First-principles data

We ran PET-OMat-S (machine-learned potential) on FeCu3 (space group P4/mmm) (remark: doubtful) and found that its bulk modulus is 131 GPa.

We ran DFT (PBEsol) on tetragonal AgCu2I4 (space group I-4) and found that its bulk modulus is 21 GPa.

When MgYNO (space group Pmc21) is calculated with MACE-MPA-0 (machine-learned potential), the bulk modulus is 117 GPa.

We ran r2SCAN meta-GGA on CaPdAs2O6 (space group R3) and found that its bulk modulus is 74 GPa.

We ran DFT (PBEsol) on orthorhombic HfTiIr2 (space group Imma) and found that its bulk modulus is 224 GPa.

When orthorhombic Ti3NbCN3 (space group Pmm2) is calculated with DFT (PBEsol), the bulk modulus is 300 GPa.

We ran HSE06 hybrid DFT on Hg2SnPbAs4 (space group I-42m) and found that its bulk modulus is 53 GPa.

We ran PET-OMat-S (machine-learned potential) on monoclinic WNi2Pt2 (space group C2/m) and found that its bulk modulus is 244 GPa.

We ran DFT (PBEsol) on Mo2RuCu (space group P4mm) and found that its bulk modulus is 264 GPa.

We ran SOGGA on LaCu5 (space group F-43m) and found that its bulk modulus is 117 GPa.

When tetragonal Hf4NiCu (space group P4/mmm) is calculated with DFT (PBEsol), the bulk modulus is 137 GPa.

When triclinic MgGaAlSeS2Te (space group P1) is calculated with DFT (PBEsol), the bulk modulus is 37 GPa.